Within r2SCAN, Mn at the bcc Mo Σ13 (431)[-111] symmetric tilt boundary (areal solute density 1/1.01 nm⁻²) (remark: this method missed its lab check) is found to have a segregation energy from a substitutional site in bulk Mo (negative if bound) (most stable site) of -0.34 eV.